| Formula | Symmetry | Case | Theory | Mean atomic volume [Å^3/atom] |
|---|---|---|---|---|
| orthorhombic B3N2P | Imm2, orthorhombic | (100) in-plane biaxial strain of -1% | GFN1-xTB (tight binding) | 7.7 |
| ZnCd4SeTe4 | Imm2 | - | PET-OMat-S (machine-learned potential) | 33.6 |